First-principles data

## H-terminated Si(111) (one H per surface Si atom), etch step (*Si)SiI3 + H2O(g) → *SiH + SiI3(OH)(g) (H2O breaking the last Si-Si back bond), periodic slab with a lateral area of 1.15 nm²
r²SCAN+rVV10 results
remark: not checked against measurements
adsorption energy E_ads before reaction (negative = exothermic): -0.23 eV
relative energy of the separated products (separated reactants = 0): -0.56 eV
energy change on forming the adsorbed products from the separated reactants: -0.94 eV
desorption energy E_des of the volatile product: 0.38 eV

## α-cristobalite SiO2(101) with 4.9 single silanols per nm², reaction O-H* + Si(nPr)(OMe)3 → O-Si(OMe)3* + C3H8 (first ligand exchange), 1.63 nm² cell
RPBE//r²SCAN+rVV10 results
remark: not checked against measurements
E_ads before reaction (negative = bound): 0.01 eV
reaction energy after desorption of the gaseous product, relative to the separated reactants: -1.36 eV
energy of reaction from isolated reactants to isolated products, at the best site identified: -1.38 eV
pre-desorption reaction energy, from separated reactants to adsorbed products: -0.83 eV
energy of desorption of the gaseous product: -0.53 eV